DFT results

At the r²SCAN level, the fcc Cu Σ13 (320)[001] symmetric tilt grain boundary containing Hf (one solute per 0.69 nm² of boundary area) (remark: only its sign was checked against measurements) shows a Rice-Wang strengthening energy per solute atom (positive = strengthening, negative = embrittling), solute left at its as-cleaved site of 1.08 eV and a change in ideal work of separation per area, solute remaining where cleavage leaves it of 0.25 J/m^2.